At the PBEsol level, Y replacing W (6-fold site) in La2W2O9 (lanthanum tungsten oxide) in P-1 (1 in 4) shows a substitutional energy of 4.36 eV.